{"formula": "bare non-crystalline InGaZnO4", "case": "surface Ga atom (bonded to 3 O, and to Cl of the adsorbate; 1.9 Å below the adsorbate-free surface's top heavy atom) beside reacted BCl3 (split into BCl2 (on O and Zn) and Cl (on Ga)), areal coverage of 0.86 per square nanometer", "xc": "PBEsol ΔSCF on r²SCAN+rVV10 geometries", "remark": "its lab check passed, but had no case like this; one small patch, and a learned potential made the glass; other products may be lower", "Ga 2p3/2 chemical shift referenced to the substrate's own Ga 2p3/2 line [eV]": 0.31}
{"formula": "α-cristobalite SiO2(101) with 4.9 single silanols per nm²", "case": "etch step (*O)3Si(SH) + H2O(g) → (*O)2Si(OH)(SH) + *OH (H2O breaking the Si-O back bond), 1.63 nm² cell", "xc": "HSE06-D3(BJ)//r²SCAN+rVV10", "remark": "not checked against measurements", "adsorption energy E_ads before reaction (negative = exothermic) [eV]": -0.56, "reaction energy ΔEr (product relative to isolated reactants) [eV]": 0.93, "relative energy of the product at the best site found (separated reactants as zero) [eV]": -0.06}